First-principles data

| Crystal | System | Method | Remark | Result |
|---|---|---|---|---|
| gaseous YCl3(SMe2) | name: trichloro(dimethyl sulfide)yttrium | ωB97X-D3(BJ) | - | ZPVE 2.211 eV |
| gaseous ZnMe(GeH3) | name: (germyl)(methyl)zinc | ωB97X-D3(BJ) | - | ZPVE 1.595 eV |
| gaseous TiF(NMe2) | name: (dimethylamido)fluorotitanium | ωB97X-D3(BJ) | - | ZPVE 2.266 eV |
| gaseous ZnCl(OtBu)⁺ | doublet, cation of: (tert-butoxo)chlorozinc | ωB97X-D3(BJ) | - | ZPVE 3.409 eV |
| gaseous AlMe3(py)⁺ | doublet, cation of: trimethyl(pyridine)aluminium | ωB97X-D3(BJ) | - | ZPVE 5.386 eV |
| gaseous nPr⁺ | singlet, rearranged, cation of: propyl radical | ωB97X-D3(BJ) | - | ZPVE 2.420 eV |
| gaseous SiF3(dmae) | name: (2-dimethylaminoethoxy)trifluorosilane | ωB97X-D3(BJ) | - | ZPVE 4.305 eV |
| gaseous TiF3(NH2)⁺ | doublet, cation of: amidotrifluorotitanium | ωB97X-D3(BJ) | - | ZPVE 0.852 eV; harmonic frequency of the softest vibrational mode 75 cm-1; highest harmonic frequency 3513 cm-1 |
| gaseous InCl2(OH)⁻ | doublet, anion of: dichloro(hydroxo)indium | ωB97X-D3(BJ) | - | ZPVE 0.389 eV; harmonic frequency of the softest vibrational mode 78 cm-1; highest harmonic frequency 3869 cm-1 |
| gaseous RhH2F⁺ | quartet, rearranged, cation of: fluorodihydridorhodium | ωB97X-D3(BJ) | a ground state's spin is unsure | ZPVE 0.430 eV |
| gaseous AlH(NiPr2)⁻ | singlet, anion of: (diisopropylamido)hydridoaluminium | ωB97X-D3(BJ) | - | ZPVE 5.456 eV |
| gaseous Ru(CO)3(PH3) | name: tricarbonyl(phosphine)ruthenium | ωB97X-D3(BJ) | - | ZPVE 1.451 eV |
| gaseous MoI⁺ | quintet, cation of: molybdenum monoiodide | ωB97X-D3(BJ) | - | ZPVE 0.017 eV; vibrational frequency (harmonic) 274 cm-1 |
| gaseous MoMeCl3⁻ | quartet, anion of: trichloro(methyl)molybdenum | ωB97X-D3(BJ) | - | ZPVE 1.037 eV; harmonic frequency of the softest vibrational mode 56 cm-1; highest harmonic frequency 3131 cm-1 |
| gaseous c-C4HF7 | name: heptafluorocyclobutane | ωB97X-D3(BJ) | - | ZPVE 1.534 eV |
| gaseous RuO2(OH) | name: hydroxodioxoruthenium | ωB97X-D3(BJ) | - | ZPVE 0.525 eV; harmonic frequency of the softest vibrational mode 189 cm-1; highest harmonic frequency 3872 cm-1 |
| gaseous Y(tBu)Cl2⁻ | doublet, anion of: (tert-butyl)dichloroyttrium | ωB97X-D3(BJ) | - | ZPVE 3.280 eV |
| gaseous FeI2⁺ | sextet, cation of: iron diiodide | ωB97X-D3(BJ) | a ground state's spin is unsure | ZPVE 0.042 eV |
| gaseous RhCl⁻ | doublet, anion of: rhodium monochloride | ωB97X-D3(BJ) | - | ZPVE 0.017 eV; vibrational frequency (harmonic) 267 cm-1 |
| gaseous SiMe2(vinyl)⁺ | singlet, cation of: dimethyl(vinyl)silicon | ωB97X-D3(BJ) | - | ZPVE 3.178 eV |
| gaseous Si(OH)2(OEt)2⁺ | doublet, cation of: diethoxydihydroxysilane | ωB97X-D3(BJ) | - | ZPVE 4.573 eV |
| gaseous VBr4⁺ | singlet, cation of: vanadium tetrabromide | ωB97X-D3(BJ) | - | ZPVE 0.136 eV; harmonic frequency of the softest vibrational mode 90 cm-1; highest harmonic frequency 465 cm-1 |
| gaseous Mo(C6H6)2⁺ | doublet, cation of: bis(benzene)molybdenum | ωB97X-D3(BJ) | - | ZPVE 5.654 eV |
| gaseous Mo(OH)3⁺ | triplet, cation of: trihydroxomolybdenum | ωB97X-D3(BJ) | a ground state's spin is unsure | ZPVE 1.059 eV; harmonic frequency of the softest vibrational mode 68 cm-1; highest harmonic frequency 3860 cm-1 |